Simulation summary

According to r2SCAN+rVV10, the band of the antisymmetric C-H stretch of CH3 bonded to N (the lower in wavenumber of 2 such; 7 modes per cell) at the reacting site after the step O-H* + Mo(NMe2)4 → O-Mo(NMe2)3* + HNMe2 on α-cristobalite SiO2(101) with a single-silanol density of 4.9 nm⁻² (cell area 1.6 nm²) (remark: not checked against measurements; the product may have lower forms) has an integrated IR absorption intensity per cell, polarised along the surface normal of 160 km/mol.